In2Ga4SbP5 [Cm]
functional: LAK
remark: doubtful: it includes the strain energy of another functional's geometry
energy of mixing from InGa2P3 and InGa2Sb3 in the Cmc21 structure: 58.93 meV/atom

InGa2Sb2P [Cmc2_1]
functional: LAK
remark: doubtful: it includes the strain energy of another functional's geometry
energy of mixing from InGa2P3 and InGa2Sb3 in the Cmc21 structure: 56.84 meV/atom